DFT results

- ErCo6Ge6 in P6/mmm: r²SCAN total magnetic moment without the 4f contribution 0.00 μB per formula unit
- Ho5Si3B in P63/mcm: r²SCAN total magnetic moment without the 4f contribution 0.00 μB per formula unit
- Al$_{8}$Cr$_{4}$Tm in I4/mmm: r²SCAN total magnetic moment without the 4f contribution 0.00 μB per formula unit
- Os$_{7}$Tm$_{4}$Ge$_{6}$ in Im-3m: r²SCAN total magnetic moment without the 4f contribution 0.97 μB per formula unit, magnetization excluding 4f moments 0.040 T, degree of spin polarisation at the Fermi energy in per cent (4f moments omitted) -18
- Pr$_{4}$Na$_{2}$O$_{2}$Cl$_{9}$ in P2$_{1}$/m: r²SCAN total magnetic moment without the 4f contribution 1 μB per formula unit, magnetization excluding 4f moments 0.027 T
- Mo$_{2}$Dy$_{2}$O$_{7}$ in I4$_{1}$/a: r2SCAN+U total magnetic moment without the 4f contribution 4 μB per formula unit, magnetization excluding 4f moments 0.34 T
- DyFe3(BO3)4 in P3121: r2SCAN+U total magnetic moment without the 4f contribution 0.00 μB per formula unit
- hexagonal HoMn$_6$Ge$_6$ in P6/mmm, No. 191: r²SCAN total magnetic moment without the 4f contribution 0.00 μB per formula unit